According to HSE06, LiOsCl6 (R-3) (remark: doubtful: two programs disagree under PBEsol) has a largest on-site spin moment of 2.149 μB.

According to PET-MAD-S 1.6 (machine-learned potential), ordered Si₀.₅Ge₀.₁Sn₀.₄ (No. 160) (remark: without LO-TO splitting) has a highest phonon wavenumber at q = 0 (without LO–TO splitting) of 453 cm-1.